DFT results

Compound; Theory; Result
SiH3Cl adsorbate on Ni-terminated δ-Ni2Si(100) (lattice axes b < a < c); rev-vdW-DF2; "smallest bond length between Si of the adsorbate and Ni of the surface 2.20 Å; smallest bond length between H of the adsorbate and Ni of the surface 1.55 Å; smallest bond length between Cl of the adsorbate and Ni of the surface 2.40 Å; maximum Si-H bond length within the adsorbate 1.76 Å; adsorbate Si–Cl bond length 2.19 Å"
cyclo[CH(SiCl2)CHCHCHCH] adsorbed on Ni/Si-terminated NiSi(010) (axes b < a < c); rev-vdW-DF2; "smallest bond length between Si of the adsorbate and Ni of the surface 2.22 Å; smallest bond length between C of the adsorbate and Si of the surface 1.94 Å; smallest bond length between C of the adsorbate and Ni of the surface 2.21 Å; maximum Cl-Si bond length within the adsorbate 2.14 Å; adsorbate Si–C bond length 1.90 Å; max. C-C bond length (adsorbate) 1.56 Å"